First-principles data

monoclinic RuTaTe4 (space group No. 10) by rev-vdW-DF2 => average distance from the Ru site to its 6 nearest neighbors 2.696 Å